Simulation summary

1. ordered Hg0.4Mg0.6S0.2Te0.4Se0.4 (Pm): r2SCAN mixing energy relative to Hg2Mg3SSe4 and Hg2Mg3STe4 in the R3m structure 10.49 meV atom⁻¹